Simulation summary

CuNi5 (110) surface in P4/mmm, #123, slab thickness = 5.2 Å
functional: HSE06
remark: doubtful: it includes the strain energy of another functional's geometry
surface formation energy: 1.23 J m⁻²